{"compound": "Pd2PtB", "space_group": "No. 44", "method": "DFT-r2SCAN", "Pt–B nearest-neighbor distance [Å]": 2.11, "Pd–B nearest-neighbor distance [Å]": 2.17}